First-principles data

formula & system & functional & remark & ¹⁴N isotropic hyperfine coupling constant [MHz] & ¹⁴N anisotropic hyperfine constant b (A∥ = a + 2b) [MHz] & e²Qq/h (¹⁴N) [MHz] & net spin within the atom's Voronoi cell [electrons] \\
\hline
2H-AlN & Zr_Al–Hf_Al center, charge 0, spin 1, about Cs symmetry, nucleus: N with 2 Al at 1.82 Å, 1 Hf at 2.10 Å and 1 Zr at 2.11 Å, 2.11 Å from the atom with the most spin & PBEsol on HSE06 geometries & the ground state is unsure & -1.96 & -0.92 & -0.58 & 0.122 \\